Simulation summary

Compound & Symmetry & Case & Theory & Volume per atom [Å3/atom] \\
\hline
RbN3 & P4/mmm & at 4 GPa & DFT-LDA & 16 \\